With HSE06 on r2SCAN geometries, we obtain for an O atom (neighbours Zn at 1.88 Å (which has 3 O), In at 2.10 Å (5 O), In at 2.17 Å (4 O); 4.32 Å from the defect) at an O vacancy holding one H (charge 0; as H on metal; the missing O was bonded to 1 In, 1 Ga and 1 Zn; nearest metals Zn at 1.7 Å, In at 2.0 Å, Ga at 2.4 Å, Ga at 3.4 Å and Ga at 3.6 Å) in amorphous InGaZnO4 (cooled at 3 K/ps) (remark: not checked against measurements; a learned potential made the glass; this form is never the stable one in HSE06) an isotropic component of the ¹⁷O hyperfine tensor of -77.0 MHz, a principal value of A(¹⁷O) with the smallest magnitude of -62.0 MHz, an intermediate-magnitude principal component of the oxygen-17 hyperfine interaction of -63.0 MHz and a largest-magnitude principal value of the ¹⁷O hyperfine tensor of -106 MHz.
With r²SCAN, we obtain for substitutional W on the Al site at the Σ5 (210)[001] symmetric tilt grain boundary in L1₂-ordered Al3Sc (substituting on the most open Al site, one solute atom per 1.12 nm²) (remark: not checked against measurements) a ΔE_seg from a substitutional site in bulk Al3Sc (negative = attractive) of -0.47 eV.